DFT results

compound & system & theory & remark & result \\
\hline
(111) surface of β-PbF2 & ligand transfer F* + Si(CH3)4 → CH3* + SiF(CH3)3, which hands CH3 to a top Pb atom (originally bonded to 7 F), surface unit cell of 1.35 nm² & transition-state theory on rev-vdW-DF2//r2SCAN+rVV10 & r2SCAN+rVV10 missed its lab check on barriers; a lower path may exist; a surface atom is also pulled from its site & log10 of the first-order rate constant in s⁻¹ for reaction of the adsorbed reactant at 150 °C -10.1; log10 of the first-order rate constant in s⁻¹ for reaction of the adsorbed reactant at 250 °C -5.9; log10 of the first-order rate constant in s⁻¹ for reaction of the adsorbed reactant at 350 °C -3.0 \\
hydroxylated rutile SnO2(110), with 4.7 terminal OH and 4.7 bridging OH per nm² & reaction O-H* + O-SnMe3* → (O)2SnMe2* + CH4 (later ligand exchange; following O-H* + SnMe4 → O-SnMe3* + CH4; the grafted Sn is bonded to one O of the surface), 1.29 nm² cell & transition-state theory on HSE06-D3(BJ)//r2SCAN+rVV10 & r2SCAN+rVV10 missed its lab check on barriers; sensitive to the slab's thickness & log10 of the rate coefficient for crossing the barrier, in s⁻¹, at 100 °C -3.4; log10 of the rate coefficient for crossing the barrier, in s⁻¹, at 200 °C 0.0; log10 of the rate coefficient for crossing the barrier, in s⁻¹, at 300 °C 2.1; log10 of the rate coefficient for crossing the barrier, in s⁻¹, at 400 °C 3.6 \\
hydrogen-terminated Si(001)-2×1 surface & reaction Si(SiH3)4(g) + H* → Si(SiH3)3* + SiH4(g) (exchange with a surface group; the two bonds swap partners) at a surface Si atom, 2.36 nm² surface cell & transition-state theory on HSE06-D3(BJ)//r2SCAN+rVV10 & not checked against measurements & log10 of the first-order rate constant in s⁻¹ for barrier crossing from the adsorbed state at 400 °C -6.7; log10 of the first-order rate constant in s⁻¹ for barrier crossing from the adsorbed state at 600 °C -2.4; log10 of the first-order rate constant in s⁻¹ for barrier crossing from the adsorbed state at 800 °C 0.4; log10 of the first-order rate constant in s⁻¹ for barrier crossing from the adsorbed state at 1000 °C 2.2 \\
Ge(100)-(2×1), OH + H on every dimer, non-alternating (all OH on the same side of the dimer row) & reaction O-H* + AlMe2(OiPr) → O-AlMe(OiPr)* + CH4 (first ligand exchange), surface cell area 1.28 nm² & transition-state theory on r2SCAN+rVV10 & this method missed its lab check on barriers & log₁₀ of the first-order rate constant for reaction from the adsorbed state, in s⁻¹, at 100 °C 2.0; log₁₀ of the first-order rate constant for reaction from the adsorbed state, in s⁻¹, at 200 °C 4.4; log₁₀ of the first-order rate constant for reaction from the adsorbed state, in s⁻¹, at 300 °C 6.0; log₁₀ of the first-order rate constant for reaction from the adsorbed state, in s⁻¹, at 400 °C 7.1 \\
Mo(110) with 0.9 I/nm² on the terrace & etch step *MoI + *I → MoI2(g) (the Mo is an adatom, and takes I from the terrace), surface unit cell of 1.12 nm² & transition-state theory on rev-vdW-DF2//r2SCAN+rVV10 & not checked against measurements; a higher saddle may lie on the way; the products lie above the transition state & log10 of the rate coefficient for barrier crossing in s⁻¹ at 25 °C 7.5; log10 of the rate coefficient for barrier crossing in s⁻¹ at 250 °C 9.7; log10 of the rate coefficient for barrier crossing in s⁻¹ at 600 °C 10.8 \\
clean Al(111) & reaction AlMe3 → AlMe2* + Me* (dissociative adsorption), surface cell area 1.10 nm² & transition-state theory on rev-vdW-DF2//r2SCAN+rVV10 & r2SCAN+rVV10 missed its lab check on barriers & log₁₀ of the first-order rate constant for reaction from the adsorbed state, in s⁻¹, at 400 °C 11.2 \\
hydroxylated (010) surface of β-Ga2O3 with terminal and bridging OH densities of 5.8 and 5.8 nm⁻², respectively & reaction O-ZnMe* + H2O → O-Zn(OH)* + CH4 (co-reactant's ligand exchange; following O-H* + ZnMe2 → O-ZnMe* + CH4; the grafted Zn is bonded to one O and two OH of the surface), surface cell area 1.37 nm² & transition-state theory on rev-vdW-DF2//r2SCAN+rVV10 & r2SCAN+rVV10 missed its lab check on barriers & log₁₀ of the first-order rate constant for reaction from the adsorbed state, in s⁻¹, at 300 °C 3.6; log₁₀ of the first-order rate constant for reaction from the adsorbed state, in s⁻¹, at 400 °C 4.9 \\
clean InAs(001) β2(2×4) & reaction H2O(g) → OH* + H* (dissociative adsorption) at the two atoms of one dimer (bare As and bare As), top-layer dimer, 2.96 nm² cell & transition-state theory on HSE06-D3(BJ)//r2SCAN+rVV10 & r2SCAN+rVV10 missed its lab check on barriers; a higher saddle may lie on the way; the adsorbed state is at another site & log₁₀ of the first-order rate constant for reaction from the adsorbed state, in s⁻¹, at 400 °C -7.0; log₁₀ of the first-order rate constant for reaction from the adsorbed state, in s⁻¹, at 550 °C -3.4; log₁₀ of the first-order rate constant for reaction from the adsorbed state, in s⁻¹, at 700 °C -0.8 \\